Computed values

Ce(C5H7O2)(OH)(H2O)6²⁺ (aq), tricapped trigonal prismatic, singlet, ligand bound by 2 carbonyl O; ligand, in any protonation state: acetylacetonate by ωB97M-V/SMD//B3LYP-D4 with no outer waters -> lowest Wiberg bond order from Ce to the ligand's carbonyl O 0.56, highest Wiberg bond order from Ce to the ligand's carbonyl O 0.69, Wiberg bond order of the Ce–hydroxide bond 1.22, minimum Ce–water Wiberg bond order 0.28, maximum cerium–water bond order (Wiberg) 0.35